HSEsol gives a (010)-oriented monoclinic ordered Mg0.25Cd0.75S0.25Se0.75 surface in Cm, no. 8 (10.6 Å film) a computed smallest direct gap of 2.560 eV.